First-principles data

At the DFT (r2SCAN) level, CdSc$_2$O$_4$ in P$\bar{4}$2m shows an elastic constant C13 of 65.58 GPa, an elastic constant C33 of 89.69 GPa, an elastic constant C44 of 28.94 GPa and a Poisson's ratio (Hill average) of 0.369.